DFT results

## tetragonal ordered Ba₀.₅Ca₀.₅ZrO₃ (space group P4/mmm, tetragonal), started as P4/mmm (form 2)
DFT-PBE results
remark: doubtful: it includes the strain energy of another functional's geometry
ΔE relative to P4/mmm (form 1): -5.00 meV atom⁻¹